PET-OMat-S (machine-learned potential) run on Zr3SiC4 (P6_3mc) finished: VRH shear modulus G = 57.79 GPa, E_VRH = 155.0 GPa, C11 = 239.6 GPa, C12 = 172.9 GPa, C13 = 95.23 GPa, C33 = 261.6 GPa